Zr6PS9Te2, two-dimensional structure, middle dopant–dopant configuration; HSE06; valence band maximum below the vacuum level: 6.34 eV